Calculated properties

r²SCAN + SOC run on Mg3NF3 [Pm-3m, #221], hole-type charge carriers finished: Seebeck coefficient at 900 K (doping 1e+18 per cm³) = 852 μV/K, Seebeck coefficient at 900 K (doping 1e+19 per cm³) = 654 μV/K, Seebeck coefficient at 900 K (doping 1e+20 per cm³) = 456 μV/K, Seebeck coefficient at 900 K (doping 1e+21 per cm³) = 267 μV/K
r²SCAN + SOC run on LuRh3C [Pm-3m] (remark: The undoped crystal's own electrons and holes change the coefficient by 10 μV/K or more up to 10²⁰ per cm³ at 300 K, up to 10²¹ at 600 K and up to 10²¹ at 900 K, and the second set's often at heavier doping and lower temperature too. Those values, of which some even have their sign reversed, hang on the overlap, and on giving electrons and holes the same relaxation time. r2SCAN can close a real gap. HSE06 gives these bands no gap) finished: undoped carriers of each sign (300 K) = 3.3e+20 per cm³, undoped carriers of each sign (600 K) = 4.1e+20 per cm³, undoped carriers of each sign (900 K) = 6e+20 per cm³
r²SCAN run on cubic aluminum trifluoride finished: electronic permittivity = 1.85, ionic permittivity = 2.76, refractive index = 1.36, birefringence = 0.000, reflectance below the gap = 0.023, electronic polarisability = 2.46 Å³ per formula unit; vs experimental value: AlF3 (R-3c): refractive index = 1.38 (at 589 nm)
r²SCAN run on Na3NiH5 [Cmcm] finished: electronic permittivity = 4.97, ionic permittivity = 6.52, refractive index = 2.23, birefringence = 0.323, reflectance below the gap = 0.145, electronic polarisability = 13.1 Å³ per formula unit
r²SCAN+U run on Ba2CoMoO6 [Fm-3m], at 300 K finished: cubic forces at classical thermal displacements percent of harmonic = 16, four phonon percent of heat carrying phonons scattering = 8, tunnelling percent of conductivity = 6
r²SCAN+rVV10 run on rutile-type calcium dibromide (remark: has imaginary modes; without LO-TO splitting) finished: highest zone-center phonon = 212 cm⁻¹
r²SCAN + SOC run on Be2GeSiN4 [I-4, #82], hole-type charge carriers finished: Seebeck coefficient at 900 K (doping 1e+18 per cm³) = 804 μV/K, Seebeck coefficient at 900 K (doping 1e+19 per cm³) = 605 μV/K, Seebeck coefficient at 900 K (doping 1e+20 per cm³) = 408 μV/K, Seebeck coefficient at 900 K (doping 1e+21 per cm³) = 219 μV/K
r²SCAN run on sodium orthothioborate [C2/c, #15] finished: computed band gap = 2.96 eV
r²SCAN + SOC run on ordered CdTe0.875Se0.125 [F-43m, #216] (remark: The undoped crystal's own electrons and holes change the coefficient by 10 μV/K or more up to 10¹⁸ per cm³ at 900 K, and the second set's often at heavier doping and lower temperature too. Those values hang on the gap, and on giving electrons and holes the same relaxation time. r2SCAN usually makes a gap too narrow. HSE06 gives these bands a gap of 1.12 eV) finished: undoped Seebeck coefficient (600 K) = -443 μV/K, undoped Seebeck coefficient (900 K) = -292 μV/K
r²SCAN run on Pt3Ge [I4/mcm] finished: percent change of axes for 1 percent of volume (a) = 0.39, percent change of axes for 1 percent of volume (c) = 0.23
r²SCAN run on MgSn2O3 [Pnma], at 300 K finished: median speed (heat carriers along the best direction) = 1.8 km/s, median lifetime (heat carriers along the best direction) = 8.2 ps
HSE06 + SOC run on cubic scandium(III) oxide [Ia-3, #206], conduction electrons finished: Seebeck coefficient at 300 K (doping 1e+18 per cm³) = -501 μV/K, Seebeck coefficient at 300 K (doping 1e+19 per cm³) = -306 μV/K, Seebeck coefficient at 300 K (doping 1e+20 per cm³) = -129 μV/K, Seebeck coefficient at 300 K (doping 1e+21 per cm³) = -37 μV/K
r²SCAN+rVV10 and r²SCAN run on strontium tin sulfide SrSnS2 [P21/c, #14] finished: strongest infrared line = 207 cm-1, strongest infrared line's intensity = 528 km/mol, total infrared intensity = 1982 km/mol, highest polar longitudinal frequency = 298 cm-1
r²SCAN run on tetragonal molybdenum monoboride, B 1s photoelectron line, reference: ZrB2, in space group 191 finished: binding energy from the Fermi level = 188.54 eV, binding energy shift = 0.64 eV, initial state part of the shift = 0.78 eV, screening part of the shift = -0.14 eV
r²SCAN run on rubidium beryllium fluoroborate [R-3c, #167], T = 300 K finished: frequency below which heat is carried (50%) = 265 cm-1, frequency below which heat is carried (90%) = 576 cm-1
PBEsol on HSE06 bands + SOC run on hexagonal diamond elemental silicon [P63/mmc, #194], hole-type charge carriers finished: drift mobility at 300 K = 1300 cm²/(V s), weighted mobility at 300 K = 390 cm²/(V s), diffusion coefficient at 300 K = 34 cm²/s, momentum relaxation time at 300 K = 330 fs, acoustic branches share of resistance to nearest 5 percent = 35, conductivity mass at 300 K = 0.44 m_e
r²SCAN run on ordered FeSe0.5S1.5 [Pm, #6], T = 300 K finished: lattice thermal conductivity within one 100 nm grain (a) = 14 W/(m K), lattice thermal conductivity within one 100 nm grain (b) = 24 W/(m K), lattice thermal conductivity within one 100 nm grain (c) = 14 W/(m K)
r²SCAN run on InAlWO6 [P-31c] finished: highest phonon frequency = 841 cm-1, mean phonon frequency = 410 cm-1, Debye temperature of the mean phonon frequency = 787 K, widest phonon gap = 29 cm-1, zero point energy = 76.3 meV/atom, isochoric specific heat at 298 K = 0.379 J/(g K)
r²SCAN and r²SCAN+rVV10 run on BaAu2GeSe2S2 [C2] (remark: signs depend on the cell's orientation) finished: Pockels coefficient (r61) = -4.15 pm/V, Pockels coefficient (r43) = 3.75 pm/V, Pockels coefficient (r12) = -3.71 pm/V, Pockels coefficient (r63) = 3.41 pm/V, Pockels coefficient (r32) = 1.57 pm/V, Pockels coefficient (r52) = 1.24 pm/V
r²SCAN run on AgMg(CO3)2 [P-1, #2], T = 300 K finished: frequency below which heat is carried in 100 nm grains (50%) = 97 cm-1, frequency below which heat is carried in 100 nm grains (90%) = 237 cm-1
r²SCAN run on ZnGaAsS [R3m, #160] finished: nearest neighbours (Ga–S) = 2.35 Å, nearest neighbours (Zn–S) = 2.40 Å, nearest neighbours (Ga–As) = 2.41 Å
r²SCAN run on niobium oxide trifluoride [P212121, #19] (remark: signs depend on the cell's orientation) finished: piezoelectric strain coefficient (d14) = 13.8 pC/N, piezoelectric strain coefficient (d25) = 11.1 pC/N, piezoelectric strain coefficient (d36) = 15.2 pC/N
r²SCAN + SOC run on Ba2TeSe2 [I4/mmm] finished: undoped carriers of each sign (900 K) = 1.9e+16 per cm³
r²SCAN run on barium zirconium oxide Ba2Zr7O16 [R-3, #148] finished: volume = 13.2 Å³ per atom